{"formula": "MnSnCl6", "sg": "R3", "case": "+1% (0001) biaxial strain", "xc": "DFT-LDA", "net magnetization [Bohr magnetons per atom]": 0.6}
{"formula": "Rb6ClBr5", "sg": "C2/m", "case": "-1% (100) biaxial strain", "xc": "r2SCAN meta-GGA", "distance from rubidium to the furthest atom in its first coordination sphere [Å]": 4.163, "perpendicular strain ε⊥ along the (100) normal [%]": 0.638}
{"formula": "Ba4VRe2O12", "sg": "R-3m", "xc": "PBE+U", "net magnetization [Bohr magnetons per atom]": 0.2}
{"formula": "B4 MgO", "case": "[1-100], [11-20] shear strain component = +3.38%", "xc": "GW (G0W0 from LDA)", "calculated lowest direct bandgap [eV]": 5.992, "expt.": "unstrained MgO (Fm-3m): band gap 7.7 eV (direct, optical)"}
{"formula": "Mn4Fe4CO", "sg": "Pmmm", "xc": "DFT (PBEsol)", "volume [Å3/atom]": 11}
{"formula": "LiYS2", "sg": "R-3m", "case": "lattice parameters set to LiScS2 values", "xc": "DFT (PBEsol)", "mean nearest-neighbour (NN) spacing [Å]": 2.560, "mean distance d_avg of the 6 nearest atoms from the Y site [Å]": 2.641}
{"formula": "HfTiBN", "sg": "R3m", "case": "-0.5% biaxial strain in the (0001) plane", "xc": "DFT (PBE)", "density of electronic states g(E) within roughly 0.2 eV on either side of the Fermi level [states/eV per atom]": 0.222, "Fermi-surface average of vF [10⁵ m/s]": 4.205, "elastic strain energy [meV atom⁻¹]": 0.830, "average in-plane normal stress (+ tensile, − compressive) [GPa]": -2.180}
{"formula": "Rb6MnO4", "sg": "P63mc", "xc": "DFT (PBEsol)", "remark": "not the ground state", "volume [Å3/atom]": 22}